Task: estimate the PBEsol on HSE06 geometries result for a N atom occupying an O lattice site (NO) in hafnium(IV) silicate in I4₁/amd (charge +3, spin 1, about C1 symmetry, nucleus: O with 1 N at 1.29 Å, 1 Si at 1.77 Å and 1 Hf at 2.68 Å, 1.29 Å from the atom with the most spin) (remark: this charge is never the stable one; a lower, rearranged state exists).
Answer: ¹⁷O isotropic hyperfine coupling constant -8.14 MHz, electron–nuclear dipolar coupling constant T for ¹⁷O (A∥ = A_iso + 2T) 13.7 MHz, quadrupolar coupling constant χ of oxygen-17 -8.97 MHz and atomic spin population (Voronoi partitioning) 0.319 electrons

Q: What does r2SCAN ΔSCF on r2SCAN+rVV10 geometries give for an O atom (in C5H8O2; bonded to C, and to Si of the surface; accepting an H bond from O) of reacted acetylacetone (enol) (inserted into a surface Si-Si bond) on dimerized Si(100) (2×1) fully covered by OH/H pairs, one per dimer, with the OH groups in line along one side of the row (adsorption density 0.85 nm⁻²) (remark: other products may be lower)?
A: The O 1s XPS binding energy referred to the vacuum level of the surface before adsorption and calibrated to a single measured peak is 536.35 eV.

Q: What does r2SCAN+rVV10 give for the etch step SOCl2(g) → Cl (on 1 Si) + SOCl (on 1 N and 1 Si) (SOCl2 breaking its S-Cl bond) on bare (0001) surface of β-Si₃N₄ (simulation box with 1.50 nm² in-plane area) (remark: the surface is metastable, as it has a lower form)?
A: The calculated thin-slab energy gap before the reaction step, taking surface states into account is 2.87 eV and the calculated Eg of the thin slab with adsorbed products, surface states included is 1.65 eV.

Task: estimate the PBEsol + non-self-consistent spin-orbit coupling on rescaled r2SCAN geometries result for a free-standing 0.44 nm thick (100) film of Ru₂Si in Pnma (10 atomic layers, Ru termination top and bottom, bulk-truncated d12(Ru–Si) = 0.18 Å) (remark: functionals differ widely on its moments).
Answer: Fermi-level DOS per atom 1.27 states/(eV atom)

Q: What does LAK on r2SCAN geometries give for a Zn atom (bonded to 4 O; 3.99 Å from the defect) at interstitial H (charge -1; as H on metal; nearest metals Zn at 1.6 Å, In at 2.1 Å, Ga at 2.4 Å, Ga at 3.1 Å and Ga at 3.2 Å) in a-In–Ga–Zn–O with cation ratio In:Ga:Zn = 1:3:2 (remark: such values missed their lab check; a learned potential made the glass; usually not the lowest form at this charge; includes a lasting rearrangement of the glass)?
A: The nuclear quadrupole coupling constant C_Q of ⁶⁷Zn is -12.0 MHz.

Q: What does r2SCAN ΔSCF on r2SCAN+rVV10 geometries give for an O atom (bonded to C and Si, and to 2 Mo of the surface) of intact adsorbed Si(OEt)4 on uncovered (110) face of molybdenum (adsorption density 0.89 nm⁻²) (remark: not checked against measurements; partly dissociated, with a bond stretched by over 18%)?
A: The core-level O 1s binding-energy shift (relative to O bonded to C and Si in gaseous Si(OEt)4, after adding the adsorbate-free surface's work function) is -0.92 eV, the initial-state part of the O 1s shift (relative to O bonded to C and Si in gaseous Si(OEt)4, after adding the adsorbate-free surface's work function) is 2.33 eV and the final-state (screening) part of the O 1s shift (relative to O bonded to C and Si in gaseous Si(OEt)4, after adding the adsorbate-free surface's work function) is -3.25 eV.

Task: estimate the r2SCAN-D4//ωB97X-D3(BJ) result for non-resonant production of the fragment ion pair Sb⁺ + SH⁻ by electron impact on gaseous Sb(SH) (remark: not checked against measurements; an atom's spin-orbit lowering may be too small).
Answer: thermochemical reaction threshold ΔE(0 K) 9.10 eV

Task: estimate the B2GP-PLYP-D3(BJ)//ωB97X-D3(BJ) result for ion-pair production in the gas phase (e + SnF₃(OH) → SnF₃⁺ + OH⁻ + e) (remark: not checked against measurements).
Answer: thermochemical reaction threshold ΔE(0 K) 12.04 eV

Q: What does r2SCAN with HSE06 band edges give for an Al atom occupying a Ga lattice site (AlGa) in hexagonal gallium mononitride (at the chemical-potential limit giving the lowest formation energy, Δμ(Al) = -1.96 eV, Δμ(Ga) = 0 eV (elemental references)) (remark: not checked against measurements)?
A: The formation energy at the VBM for charge state 0 is 0.04 eV and the E_form (EF at midgap) is 0.04 eV.

Q: What does DFT (r2SCAN) give for an O atom (bonded to 3 In and 1 Ga; 3.00 Å from the defect) at interstitial H (charge +1; as a hydroxyl; nearest metals In at 2.5 Å, In at 2.7 Å, In at 2.7 Å, In at 2.7 Å and Zn at 2.7 Å) in a-In–Ga–Zn–O with cation ratio In:Ga:Zn = 2:2:1 (remark: such values missed their lab check; a learned potential made the glass; includes a lasting rearrangement of the glass)?
A: The ¹⁷O NMR quadrupolar coupling parameter C_Q is -0.59 MHz and the ηQ is 0.57.

Task: estimate the rev-vdW-DF2//r2SCAN+rVV10 result for the reaction OH* + Hhfac → hfac* + H2O (Hhfac = hexafluoroacetylacetone (enol)) on methylated a-SiO₂ slab modeling SiOCH, bearing 2.8 Si-CH₃ groups and 1.4 OH groups per nm² (1.45 nm² of surface per supercell) (remark: not checked against measurements; one patch of a glass that a learned potential made; the slab may have a lower form).
Answer: energy of the adsorbed products relative to the separated reactants 0.11 eV, reaction energy from the separated reactants to the separated products 0.28 eV and energy cost of desorbing the volatile by-product 0.17 eV

Task: estimate the ωB97M-V without VV10//ωB97X-D3(BJ) result for gaseous GeMe3(OPh) (name: trimethyl(phenoxy)germane) (remark: not checked against measurements).
Answer: static electronic polarizability (αxx + αyy + αzz)/3 20.8 Å^3

Q: What does r2SCAN-D4//ωB97X-D3(BJ) give for the reaction Ni(PH₃)(g) + e⁻ → Ni⁻(g) + PH₃⁺(g) + e⁻ (remark: not checked against measurements; the double hybrid and the other functionals disagree)?
A: The thermochemical reaction threshold ΔE(0 K) is 9.89 eV.

Task: estimate the B2GP-PLYP-D3(BJ)//ωB97X-D3(BJ) result for the gas-phase dissociative ionization e⁻ + NH2I → NH2 + I⁺ + 2 e⁻ (remark: not checked against measurements).
Answer: thermochemical reaction threshold ΔE(0 K) 12.00 eV

Q: What does ωB97X-D3(BJ) give for gaseous CoCp(CO)(N2)⁻ (doublet, anion of: carbonyl(cyclopentadienyl)(dinitrogen)cobalt) (remark: the ion is at best metastable)?
A: The Hirshfeld charge of the cobalt atom is -0.04 e, the cyclopentadienyl Hirshfeld charge q(Cp) is -0.49 e, the q_Hirshfeld(CO) is -0.31 e, the Hirshfeld charge on the dinitrogen ligand is -0.16 e, the Hirshfeld ρs(Co) is 1.38 and the sum of Hirshfeld atomic spin populations over the Cp ligand is 0.12.

Task: estimate the LDA on r2SCAN+rVV10 geometries result for a tetragonal P4mm PbTiO₃(001) slab between two Rh-terminated RhAl(001) contacts held at the same potential (17 cation planes with PbO outermost, RhAl (structure type CsCl) strained to the film's in-plane cell, sharp-interface monodomain model) (remark: the same calculation in HSE06 missed its lab check; the electrode is strained by up to 7.8%).
Answer: n-type Schottky barrier with polarisation pointing away from the interface 0.72 eV, electron SBH at the interface on the head side of the polarization vector 0.42 eV, hole Schottky barrier height with polarization pointing away from the interface 0.91 eV and φBp at the interface where P points from the film into the electrode 1.22 eV

Task: estimate the rev-vdW-DF2//r2SCAN+rVV10 result for the ligand transfer F* + AlCl(CH3)2 → CH3* + AlFCl(CH3), which hands CH3 to a top Zr atom (originally bonded to 6 F; already with 2 CH3 in place of as many F) on β-ZrF₄ (100) surface (periodic surface cell, 1.54 nm² in area) (remark: not checked against measurements).
Answer: pre-reaction adsorption energy, negative for a bound state -1.26 eV, reaction energy before product desorption, relative to the separated reactants 0.64 eV and energy of reaction from isolated reactants to desorbed products, with the surface in its most stable structure found 1.11 eV

Q: What does ωB97M-V//ωB97X-D3(BJ) give for the gas-phase dissociation SiH3(dmp)⁺ (rearranged) → SiH2(dmp)⁺ + H (dmp: 3-dimethylaminopropyl) (remark: not checked against measurements)?
A: The dissociation energy (T = 0 K) is 0.25 eV.

Q: What does ωB97M-V//ωB97X-D3(BJ) give for gaseous GeH2(SMe) (name: dihydrido(methanethiolato)germanium) (remark: not checked against measurements)?
A: The EA (adiabatic) is 2.00 eV.

Q: What does DFT (r2SCAN) give for a P atom occupying a Si lattice site adjacent to a F atom occupying an O lattice site (PSi–FO) in sinoite (disilicon dinitride oxide) (charge 0, atom: Si with 1 F at 1.59 Å and 3 N at 1.71 Å, 1.6 Å from the defect)?
A: The QTAIM atomic charge of Si in the ground state is 3.13 e and the Δq_Bader(Si) relative to the pristine bulk is 0.00 e.

Q: What does RPBE//r2SCAN+rVV10 give for the removal of one surface atom as H2O(g) on (1̄11) surface of hydroxylated monoclinic ZrO₂, 4.5 bridging OH groups per nm², following adsorption of 3.0 HF per nm² (periodic surface cell, 1.33 nm² in area) (remark: not checked against measurements; a rebuilt layer, which a real surface needn't reach; an upper bound)?
A: The energy cost of removal at the easiest site found, with any ligands abstracted from the surface is 0.52 eV.

Task: estimate the DFT (r2SCAN) result for GaAs (F-43m) with Ge on 3.12% of the Ga sites (6.9×10²⁰ cm⁻³) (periodic array of neutral dopants, at the undoped r2SCAN lattice, no spin-orbit coupling) (remark: the same calculation in HSE06 missed its lab check; the sampled k-points may miss some valleys).
Answer: blue shift of the absorption edge of the undoped host at the same electron concentration in jellium 0.791 eV, optical effective mass of the undoped host with the same number of electrons added in a jellium background 0.198 m_0 and unscreened plasma frequency of the undoped host with the same number of electrons in a jellium background 2.19 eV

Q: What does r2SCAN+rVV10 give for the reaction In-O + H2O → In-OH + H-O of one molecule with one In-O bond in amorphous InGaZnO4 (at one 2.12 Å bond picked for a low transition state, with the attacked In bonded to 6 O, and the leaving O to 1 Zn and 2 In at angles of 116° and 138° to the bond) (remark: barely checked against measurements; a learned potential made the glass; other bonds change too; probably about 0.2 eV too low, to judge by coupled cluster on molecules; the search is unsure in glasses with a metal; the attacked bond doesn't fully break)?
A: The transition state energy ETS (referenced to the free gas and pristine glass) is -0.21 eV.

Task: estimate the HSE06 on r2SCAN+rVV10 geometries result for monoclinic HfO₂, space group P21/c, with Ce substituted on 6.25% of the cation sublattice (fully relaxed, single Hf₃₀Ce₂O₆₄ SQS) (remark: not checked against measurements).
Answer: HOMO energy relative to the polar Pca2_1 phase, anion-aligned 0.03 eV and conduction band minimum relative to that of the polar Pca21 phase (aligned at the anions) 0.08 eV

Q: What does DFT (LDA) give for rutile TiO2 with 2 Er for Ti and 1 O vacancy in 16 formula units (lowest arrangement found, stress-free, space group P1, the ideal rutile cell's axes a ≤ b) (remark: not checked against measurements; the rutile cell can't hold a distortion that may lower it)?
A: The cell length a is 4.583 angstrom, the b is 4.600 angstrom, the unit cell parameter c is 3.007 angstrom, the formula-unit volume is 31.66 Å^3 and the maximum deviation of the cell angles from 90° is 2.5 °.

Task: estimate the transition-state theory on ωB97M-V//r2SCAN+rVV10 result for trimethoxy(propyl)silane adsorbed on AlN(0001) with three NH₂ and one NH₃ per four surface Al atoms (1.00 nm² of surface per supercell) (remark: not checked against measurements; the polar slab has an unscreened field).
Answer: Arrhenius activation energy for molecular desorption (250 °C) 0.81 eV, log10[k_des,mol (s⁻¹)] at 150 °C 8.6, log10[k_des,mol (s⁻¹)] at 250 °C 10.4, log10[k_des,mol (s⁻¹)] at 350 °C 11.7 and log10[k_des,mol (s⁻¹)] at 450 °C 12.5

Q: What does BEEF-vdW on rev-vdW-DF2 geometries give for an ordered monolayer of the carboxylic acid C13H26O2 (R-COOH → RCOO* + ½ H2, R = dodecyl) on clean Cu(111) single-crystal surface (coverage 3.64 molecules nm⁻², 1 per surface cell) (remark: this kind of calculation missed its lab check; such changes were mostly too negative)?
A: The WF shift vs. uncoated substrate is -0.79 eV.

Q: What does B2GP-PLYP-D3(BJ)//ωB97X-D3(BJ) give for the GaCl + F⁺ + 2e⁻ channel in the electron ionization of gas-phase GaFCl (remark: not checked against measurements)?
A: The thermochemical reaction threshold ΔE(0 K) is 20.46 eV.

Q: What does RPBE on r2SCAN geometries give for dissolved Ti in iridium in Fm3̄m (remark: the same calculation in r2SCAN missed its lab check on differences between solutes; this route is in doubt)?
A: The activation energy for vacancy-mediated diffusion at equilibrium, referenced to the most stable site is 4.04 eV.

Task: estimate the HSE06 (relaxed in HSE06) result for N on O's site in amorphous In-Ga-Zn oxide (In:Ga:Zn = 2:1:1) (at an O site originally bonded to Ga at 1.87 Å, In at 2.10 Å, In at 2.25 Å) (remark: a learned potential made the glass; not checked against measurements, and a related check on crystals missed; the RPA puts such levels lower in energy; one site in one model).
Answer: (+1/-1) charge transition level below the CBM 0.62 eV

Task: estimate the PBE0-D3(BJ)//ωB97X-D3(BJ) result for gaseous InMe(NMe2)2 (name: bis(dimethylamido)(methyl)indium) (remark: not checked against measurements).
Answer: IP_vert 6.99 eV, IP_ad 6.79 eV, EA (adiabatic) 0.57 eV and first VDE of the corresponding monoanion 1.25 eV

Task: estimate the PBEsol ΔSCF on r2SCAN+rVV10 geometries result for an N atom (bonded to 2 C and Si, and to Ru of the surface) of intact adsorbed SiH3(NMe2) on Ru(0001), with a quarter layer of O in hcp hollows (2×2) (coverage 0.99 per nm²) (remark: its lab check passed, but had no case like this; at best metastable, as a reacted form is lower).
Answer: EB(N 1s) (EF = 0, calibrated to one experimental line) 399.20 eV